First-principles data

Crystal; Symmetry; Theory; Result
Ag₂La₂Sr; P4/mbm; r2SCAN meta-GGA; "interband part of Im ε(ω) at a photon energy of 0.5 eV 80; interband part of Im ε(ω) at a photon energy of 0.75 eV 43; interband part of Im ε(ω) at a photon energy of 1 eV 38; interband part of Im ε(ω) at a photon energy of 1.25 eV 27; interband part of Im ε(ω) at a photon energy of 1.5 eV 16; interband part of Im ε(ω) at a photon energy of 2 eV 11"
Cs2Pt3US6; Fmmm; r2SCAN+rVV10; "Cs 5p electron count per atom (filled states) 6.0; occupied Cs 5p band centre relative to the VBM -8.73 eV; Pt 5d electron count per atom (filled states) 8.6; occupied Pt 5d band centre relative to the VBM -3.31 eV; U 6d electron count per atom (filled states) 2.5; U 5f electron count per atom (filled states) 2.8"